Calculated properties

Ga2GeSe (110) (space group I-42d) (terminated by Ga over GeSe) was studied in r2SCAN, where its mean in-plane tensile surface stress equals 0.6 N/m.
Within r2SCAN, hcp Ru (0001) (terminated by Ru over Ru) is found to have a mean in-plane tensile surface stress of 3.7 N/m.
In3AsSe2S (110) (space group Pmn21) (terminated by S over InSe) was studied in r2SCAN+rVV10, where its mean in-plane tensile surface stress equals 0.0 N/m.
Within r2SCAN, the (001) surface of YPd2B2C (space group I4/mmm) (ending in half a plane of Pd over B) is found to have a mean in-plane tensile surface stress of 3.3 N/m.
Within r2SCAN, rhombohedral Ni3C (01-12) (terminated by half a plane of Ni over Ni and C) is found to have a mean in-plane tensile surface stress of 1.6 N/m.
Within r2SCAN, the (001) surface of RuGa2 (space group Fddd) (ending in RuGa2 over RuGa2) is found to have a mean in-plane tensile surface stress of 4.8 N/m.
SmZn2Al2 (101) (space group I4/mmm) (terminated by Zn over Al) was studied in r2SCAN, where its mean in-plane tensile surface stress equals 2.0 N/m.
BaCaZn2Ge2 (0001) (space group P-3m1) (terminated by half a plane of Ba over Ge) was studied in r2SCAN, where its mean in-plane tensile surface stress equals 0.4 N/m.